Q: What does r2SCAN+rVV10 give for the reaction Si-O + HBr → Si-Br + H-O of one molecule with one Si-O bond in porous methylated silica glass (SiCOH) containing two CH3 groups per three Si (modeled by Si27C18O45H54) (at one 1.62 Å bond picked as typical, with the attacked Si bonded to 4 O, and the leaving O to 2 Si at an angle of 141° to the bond, at the transition state) (remark: the glass is a bond-switching model)?
A: The net atomic charge on the attacked Si (Bader) is 3.12 e, the AIM charge on the departing oxygen atom is -1.48 e, the Bader charge of the molecule-derived Br is -0.67 e and the Bader effective charge of the H atom that undergoes transfer is 0.64 e.

Task: estimate the r2SCAN+rVV10 result for the reaction Si-Si + H2O → Si-OH + H-Si of one molecule with one Si-Si bond in amorphous hydrogenated silicon carbide (a-SiC:H) containing 42 at.% hydrogen (Si40C44H60 model) (at one 2.4 Å bond picked as typical, with the attacked Si bonded to 1 H, 1 C and 2 Si, and the leaving Si to 3 C and 1 Si at angles of 89°, 111° and 119° to the bond, in the product) (remark: the glass is a bond-switching model).
Answer: net atomic charge on the attacked Si (Bader) 1.93 e, AIM charge on the departing silicon atom 2.74 e, Bader charge of the molecule-derived O -1.45 e and Bader effective charge of the H atom that undergoes transfer -0.70 e

Q: What does r2SCAN+rVV10 give for the reaction Si-O + HF → Si-F + H-O of one molecule with one Si-O bond in amorphous Si4O5N2 network (at one 1.61 Å bond picked as typical, with the attacked Si bonded to 2 O and 2 N, and the leaving O to 2 Si at an angle of 167° to the bond, before the molecule comes) (remark: a learned potential made the glass)?
A: The net atomic charge on the attacked Si (Bader) is 3.19 e and the AIM charge on the departing oxygen atom is -1.66 e.

Q: What does r2SCAN+rVV10 give for the reaction Si-H + H2S → Si-SH + H2 of one molecule with one Si-H bond in non-crystalline SiCN hydrogenated to 39 at.% H (cell formula Si36N22C28H54) (at one 1.49 Å bond picked as typical, with the attacked Si bonded to H at 1.49, N at 1.74, N at 1.75 and C at 1.88 Å, and the leaving H to 1 Si, at the transition state) (remark: the glass is a bond-switching model)?
A: The net atomic charge on the attacked Si (Bader) is 2.83 e, the AIM charge on the departing hydrogen atom is -0.27 e, the Bader charge of the molecule-derived S is -0.46 e and the Bader effective charge of the H atom that undergoes transfer is 0.12 e.

Q: What does r2SCAN+rVV10 give for the reaction Si-CH3 + NH3 → Si-NH2 + CH4 of one molecule with one Si-CH3 bond in carbon-doped oxide (SiCOH) with one CH3 for every three Si (amorphous Si30C10O55H30 model) (at one 1.83 Å bond picked as typical, with the attacked Si bonded to 3 O and 1 C, and the leaving C to 3 H and 1 Si at angles of 108°, 112° and 113° to the bond, in the product) (remark: the glass is a bond-switching model)?
A: The net atomic charge on the attacked Si (Bader) is 3.23 e and the Bader charge of the molecule-derived N is -1.62 e.

Q: What does r2SCAN+rVV10 give for the reaction Si-H + HF → Si-F + H2 of one molecule with one Si-H bond in amorphous silicon nitride with excess silicon and 13 at.% incorporated H (SiN:H, simulated as Si52N56H16) (at one 1.48 Å bond picked as typical, with the attacked Si bonded to 1 H, 2 N and 1 Si, and the leaving H to 1 Si, with the molecule beside it, before it reacts) (remark: the glass is a bond-switching model)?
A: The net atomic charge on the attacked Si (Bader) is 1.85 e, the AIM charge on the departing hydrogen atom is -0.65 e, the Bader charge of the molecule-derived F is -0.81 e and the Bader effective charge of the H atom that undergoes transfer is 0.72 e.

Task: estimate the r2SCAN+rVV10 result for the reaction Si-N + HF → Si-F + H-N of one molecule with one Si-N bond in amorphous Si44N62H26 (a model of SiN:H at 20 at.% H concentration) (at one 1.76 Å bond picked as typical, with the attacked Si bonded to 4 N, and the leaving N to 3 Si at angles of 120° and 122° to the bond, at the transition state) (remark: the glass is a bond-switching model; the highest of 2 saddles; the attacked bond doesn't fully break; a higher saddle may lie on the way).
Answer: net atomic charge on the attacked Si (Bader) 3.07 e, AIM charge on the departing nitrogen atom -2.06 e, Bader charge of the molecule-derived F -0.84 e and Bader effective charge of the H atom that undergoes transfer 0.52 e

Task: estimate the r2SCAN+rVV10 result for the reaction Si-C + H2O → Si-OH + H-C of one molecule with one Si-C bond in hydrogenated amorphous silicon carbonitride (SiCN:H) with 21% H (modelled as Si46N32C26H28) (at one 2.08 Å bond picked as typical, with the attacked Si bonded to 1 H, 1 N and 2 C, and the leaving C to 1 H and 3 Si at angles of 93°, 120° and 138° to the bond, before the molecule comes) (remark: the glass is a bond-switching model).
Answer: net atomic charge on the attacked Si (Bader) 2.66 e and AIM charge on the departing carbon atom -1.91 e